First-principles data

| Crystal | Space group | System | Method | Remark | Result |
|---|---|---|---|---|---|
| ZrRuAl | P31m | - | MS-PBEl | - | density of states within about 0.4 eV of the Fermi energy 0.670 states/eV per atom |
| MgPtNiAl | F-43m | (110) surface, 4.3 Å film | HSE06 hybrid DFT | doubtful | density of states within about 0.2 eV of the Fermi energy 0.409 states/eV per atom |
| TeO3 | - | Cl substituting for O in a sheet, 1 in 24 | HSEsol | doubtful | work function 6.3 eV |
| AgHg2GaS4 | I-42m | Cu_Ag, substituted fraction x = 1/4 | r2SCAN meta-GGA | - | ΔE_sub -0.1 eV |
| Bi2S2Se | R-3m | - | N12-SX | - | calculated band-gap energy 1.6 eV |
| YMnGe | Pnma | V_Ge^{0}, supercell of 24 atoms | r2SCAN meta-GGA | - | density of states within about 0.4 eV of the Fermi energy 0.673 states/eV per atom; net spin magnetic moment per cell 0.098 Bohr magnetons; largest local spin magnetic moment μ_spin 4.057 Bohr magnetons |
| PdSnS | P213 | - | SCAN+rVV10 | doubtful: the gap is so narrow that the bands may be inverted | reciprocal of the direction-averaged inverse hole effective mass 0.395 m_0 |
| Ca3PBr2Cl | P4/mmm | - | DFT (PBEsol) | - | E_form -1.9 eV/atom |
| β-Ga2O3 | C2/m | Be_Ga (4-fold site), substituted fraction x = 1/16 | SCAN+rVV10 | - | net spin magnetic moment per cell 1 Bohr magnetons; largest local spin magnetic moment μ_spin 0.638 Bohr magnetons |
| TiVO4 | Pmc21 | (010) surface, 8.7 Å film | HSE06 hybrid DFT | - | mean NN distance 1.721 Å; slab thickness d between the centres of the outermost atoms 8.373 Å; shortest interatomic contact 1.604 Å |
| AgCu6In | P-6m2 | Mn_Cu (site 1 of 2), substituted fraction x = 1/18 | DFT (PBEsol) | - | density of states within about 0.4 eV of the Fermi energy 0.309 states/eV per atom; spin polarization near the Fermi level -12.50 %; net spin magnetic moment per cell 4.033 Bohr magnetons; largest local spin magnetic moment μ_spin 3.619 Bohr magnetons |
| Na4BaAs2 | R-3m | Ba_Na^{0} (11-fold site), pure-element reservoirs, 28-atom supercell | r2SCAN meta-GGA | - | formation enthalpy 0.3 eV |